When a Se dopant on a S site (next to 4 Ag and 2 Y) in AgYCaS3 (C2/m) (1 out of 18) is calculated with GGA-PBEsol (remark: doubtful: it relaxed to a cell whose proportions differ from the given one's by over 8%), the substitution energy is 0.35 eV. We ran GGA-PBEsol on Cd substituting for Fe in LiFeSn2O6 (C2/c) (1 in 4) (remark: not the ground state; doubtful: the cell isn't fully relaxed) and found that its net spin moment of the cell is 14 μB and its largest spin moment on one atom is 3.741 μB. We ran r2SCAN meta-GGA on Cd4PdNi2 (I4/mmm) and found that its density of states within about 0.4 eV of the Fermi level is 0.421 states/eV per atom. We ran HSE06 hybrid DFT on CdZn2HgS3Se (P1) (remark: doubtful: it includes the strain energy of another functional's geometry) and found that its energy of mixing from CdZn3S3Se and CdHg3S3Se in the Cm structure is 8.657 meV/atom. When a Cd3MgSe3Te(11-20) slab (P3m1) (6.5 Å thick layer) is calculated with HISS, the ionization potential is 6.41 eV. When Sn2SrRbCsS4 (Cm) is calculated with HSE06 hybrid DFT, the formation energy is -1.15 eV/atom. When PtNi3B2 (Fmm2) is calculated with r2SCAN meta-GGA, the density of states within about 0.4 eV of the Fermi level is 0.575 states/eV per atom. We ran GGA-PBEsol on an InCrHf2(1 1 0) slab (P4/mmm) (6.9 Å thick layer) and found that its surface energy is 1.94 J/m2.